DFT results

PSb3Ti (Pm), +1% uniaxial strain along [010] by r2SCAN -> mean atomic volume 24.2 Å3/atom
BrCl5K2Te (I4mm), -1.2% uniaxial strain along [100] by r2SCAN -> mean atomic volume 30.1 Å3/atom
1T-vanadium diselenide (P-3m1), at 0.5 GPa by r²SCAN+D3(BJ) -> mean atomic volume 20.0 Å3/atom
AsBiIn4PSb (Pm) by r2SCAN -> mean atomic volume 31.7 Å3/atom